DFT results

Task: estimate the LDA result for ZrAuGa2 (space group P4/mmm).
Answer: average volume per atom 17 Å³/atom